DFT results

[r²SCAN on HSE06 geometries] 3C-silicon carbide, C-site vacancy paired with a H interstitial defect, 3C polytype, charge 0, spin 1/2, about C2v symmetry, nucleus: C with 4 Si at 1.88 to 1.89 Å, 4.7 Å from the atom with the most spin, mean of 2 alike (remark: in a test radical the isotropic part was over 25% off the all-electron value): A_iso(¹³C) = 9.01 MHz, ¹³C anisotropic hyperfine parameter b (A∥ = a + 2b) = 1.29 MHz